Crystal	Space group	Method	Remark	Result	observed
CaMnF6	P312	MACE-MPA-0 (machine-learned potential)	-	elastic constant C44 34.59 GPa; Poisson's ratio (Hill average) 0.282; longitudinal speed of sound in a polycrystal 5.016 km/s; transverse speed of sound in a polycrystal 2.765 km/s; elastic Debye temperature 376.2 K	-
Ga2PdPt3Y2	No. 156	PET-OMAD-S (machine-learned potential)	-	elastic constant C44 42.95 GPa; Poisson's ratio (Hill average) 0.345; longitudinal speed of sound in a polycrystal 4.027 km/s; transverse speed of sound in a polycrystal 1.960 km/s; elastic Debye temperature 249.0 K	-
Al3Fe2NiU3	No. 189	MACE-MPA-0 (machine-learned potential)	-	elastic constant C44 59.77 GPa; Poisson's ratio (Hill average) 0.329; longitudinal speed of sound in a polycrystal 4.021 km/s; transverse speed of sound in a polycrystal 2.031 km/s; elastic Debye temperature 266.1 K	-
Co13Ti3	No. 187	EAM (force field)	-	elastic constant C44 46.71 GPa; Poisson's ratio (Hill average) 0.351; longitudinal speed of sound in a polycrystal 5.481 km/s; transverse speed of sound in a polycrystal 2.625 km/s; elastic Debye temperature 381.3 K	-
AsGaNi2O6	No. 146	MACE-MPA-0 (machine-learned potential)	-	elastic constant C44 67.13 GPa; Poisson's ratio (Hill average) 0.323; longitudinal speed of sound in a polycrystal 7.146 km/s; transverse speed of sound in a polycrystal 3.654 km/s; elastic Debye temperature 566.6 K	-
Ni3Pt2Ru	No. 156	PET-OMat-S (machine-learned potential)	-	elastic constant C44 70.28 GPa; Poisson's ratio (Hill average) 0.323; longitudinal speed of sound in a polycrystal 4.988 km/s; transverse speed of sound in a polycrystal 2.550 km/s; elastic Debye temperature 360.1 K	-
Al3GaNb2	No. 166	HSE	-	elastic constant C44 92.86 GPa; Poisson's ratio (Hill average) 0.244; longitudinal speed of sound in a polycrystal 6.802 km/s; transverse speed of sound in a polycrystal 3.960 km/s; elastic Debye temperature 524.2 K	-
BaBiSbO6	P312	SevenNet-0 (machine-learned potential)	-	elastic constant C44 28.46 GPa; Poisson's ratio (Hill average) 0.304; longitudinal speed of sound in a polycrystal 4.212 km/s; transverse speed of sound in a polycrystal 2.235 km/s; elastic Debye temperature 287.7 K	-
F4K2O2Te	No. 87	SevenNet-l3i5 (machine-learned potential)	-	elastic constant C44 8.01 GPa; Poisson's ratio (Hill average) 0.262; longitudinal speed of sound in a polycrystal 2.655 km/s; transverse speed of sound in a polycrystal 1.509 km/s; elastic Debye temperature 188.7 K	-
Pt2Pb5	R-3m	PET-OMAD-S (machine-learned potential)	-	elastic constant C44 18.53 GPa; Poisson's ratio (Hill average) 0.400; longitudinal speed of sound in a polycrystal 2.469 km/s; transverse speed of sound in a polycrystal 1.007 km/s; elastic Debye temperature 113.7 K	-
GaIn4P5	No. 166	MACE-MPA-0 (machine-learned potential)	-	elastic constant C44 42.83 GPa; Poisson's ratio (Hill average) 0.303; longitudinal speed of sound in a polycrystal 4.869 km/s; transverse speed of sound in a polycrystal 2.589 km/s; elastic Debye temperature 316.2 K	-
AlC2Zr5	No. 187	PET-OMat-S (machine-learned potential)	-	elastic constant C44 46.24 GPa; Poisson's ratio (Hill average) 0.270; longitudinal speed of sound in a polycrystal 5.765 km/s; transverse speed of sound in a polycrystal 3.238 km/s; elastic Debye temperature 408.8 K	-
Fe6SiSn	No. 166	SevenNet-l3i5 (machine-learned potential)	-	elastic constant C44 35.60 GPa; Poisson's ratio (Hill average) 0.374; longitudinal speed of sound in a polycrystal 5.186 km/s; transverse speed of sound in a polycrystal 2.324 km/s; elastic Debye temperature 336.7 K	-
Fe2O6Sr	No. 193	MACE-MPA-0 (machine-learned potential)	not the ground state	elastic constant C44 25.37 GPa; Poisson's ratio (Hill average) 0.310; longitudinal speed of sound in a polycrystal 5.448 km/s; transverse speed of sound in a polycrystal 2.859 km/s; elastic Debye temperature 398.0 K	-
Au2Ge7La4Ni6Si	No. 121	SevenNet-0 (machine-learned potential)	-	elastic constant C44 33.82 GPa; Poisson's ratio (Hill average) 0.379; longitudinal speed of sound in a polycrystal 4.192 km/s; transverse speed of sound in a polycrystal 1.849 km/s; elastic Debye temperature 236.7 K	-
Ni2AuCuIn8	P422	PET-OMat-S (machine-learned potential)	-	elastic constant C44 6.88 GPa; Poisson's ratio (Hill average) 0.405	-
Al2Ti2W	No. 127	PET-MAD-S 1.6 (machine-learned potential)	-	elastic constant C44 120.5 GPa; Poisson's ratio (Hill average) 0.270	-
SbGaCl6	R-3	SevenNet-0 (machine-learned potential)	-	elastic constant C44 19.45 GPa; Poisson's ratio (Hill average) 0.142; longitudinal speed of sound in a polycrystal 3.361 km/s; transverse speed of sound in a polycrystal 2.171 km/s; elastic Debye temperature 237.2 K	-
CS2	No. 205	rVV10	-	elastic constant C44 4.31 GPa; Poisson's ratio (Hill average) 0.333	-
bcc Sr	-	vdW-DF2	-	elastic constant C44 17.35 GPa; Poisson's ratio (Hill average) 0.221	Sr (fcc, Fm-3m): Poisson's ratio 0.28 (polycrystal)
Bi2Mg4O	No. 139	SevenNet-0 (machine-learned potential)	-	elastic constant C44 4.84 GPa; Poisson's ratio (Hill average) 0.385; longitudinal speed of sound in a polycrystal 3.334 km/s; transverse speed of sound in a polycrystal 1.440 km/s; elastic Debye temperature 172.2 K	-
Rh3Cu2	R-3m	PET-OMAD-S (machine-learned potential)	-	elastic constant C44 89.46 GPa; Poisson's ratio (Hill average) 0.289; longitudinal speed of sound in a polycrystal 5.783 km/s; transverse speed of sound in a polycrystal 3.151 km/s; elastic Debye temperature 447.4 K	-
Nb2Mo3N5	P-6m2	PET-OMat-S (machine-learned potential)	-	elastic constant C44 145.6 GPa; Poisson's ratio (Hill average) 0.286; longitudinal speed of sound in a polycrystal 8.019 km/s; transverse speed of sound in a polycrystal 4.393 km/s; elastic Debye temperature 665.2 K	-
Hg3S3Te4Zn4	No. 160	Stillinger-Weber (force field)	-	elastic constant C44 19.47 GPa; Poisson's ratio (Hill average) 0.357; longitudinal speed of sound in a polycrystal 3.888 km/s; transverse speed of sound in a polycrystal 1.833 km/s; elastic Debye temperature 206.3 K	-
CoFe3Pd4	No. 123	SevenNet-l3i5 (machine-learned potential)	-	elastic constant C44 94.05 GPa; Poisson's ratio (Hill average) 0.324; longitudinal speed of sound in a polycrystal 5.516 km/s; transverse speed of sound in a polycrystal 2.817 km/s; elastic Debye temperature 390.5 K	-
RbClF6	R-3m	SevenNet-0 (machine-learned potential)	doubtful: it relaxed to a cell whose proportions differ from the given one's by over 8%	elastic constant C44 0.77 GPa; Poisson's ratio (Hill average) 0.393; longitudinal speed of sound in a polycrystal 2.160 km/s; transverse speed of sound in a polycrystal 0.908 km/s; elastic Debye temperature 115.5 K	-
Hg2S5SeZn4	No. 156	Stillinger-Weber (force field)	-	elastic constant C44 21.17 GPa; Poisson's ratio (Hill average) 0.359; longitudinal speed of sound in a polycrystal 4.484 km/s; transverse speed of sound in a polycrystal 2.103 km/s; elastic Debye temperature 252.1 K	-
K5AuAs2	R-3m	MACE-MPA-0 (machine-learned potential)	-	elastic constant C44 3.72 GPa; Poisson's ratio (Hill average) 0.327; longitudinal speed of sound in a polycrystal 2.786 km/s; transverse speed of sound in a polycrystal 1.411 km/s; elastic Debye temperature 148.0 K	-
CLiMn3	No. 221	GGA-PBEsol	-	elastic constant C44 47.60 GPa; largest spin moment on one atom 2.017 μB; Poisson's ratio (Hill average) 0.314; longitudinal speed of sound in a polycrystal 6.731 km/s; transverse speed of sound in a polycrystal 3.505 km/s; elastic Debye temperature 526.1 K	-
Cs2InH5	P4/mmm	PET-OMAD-S (machine-learned potential)	-	elastic constant C44 16.91 GPa; Poisson's ratio (Hill average) 0.175; longitudinal speed of sound in a polycrystal 2.915 km/s; transverse speed of sound in a polycrystal 1.829 km/s; elastic Debye temperature 217.1 K	-
Ru4V5W	No. 123	PET-OMat-S (machine-learned potential)	-	elastic constant C44 93.63 GPa; Poisson's ratio (Hill average) 0.329; longitudinal speed of sound in a polycrystal 5.884 km/s; transverse speed of sound in a polycrystal 2.974 km/s; elastic Debye temperature 413.7 K	-
W3GaC2	P63/mmc	PET-OMAD-S (machine-learned potential)	-	elastic constant C44 136.2 GPa; Poisson's ratio (Hill average) 0.334; longitudinal speed of sound in a polycrystal 4.932 km/s; transverse speed of sound in a polycrystal 2.463 km/s; elastic Debye temperature 357.9 K	-